CaY2Pt2Au (I4mm, #107); optB88-vdW (remark: doubtful: it includes the strain energy of another functional's geometry); mixing energy relative to CaY2Au3 and CaY2Pt3 in the P4/mmm structure: 4.266 meV per atom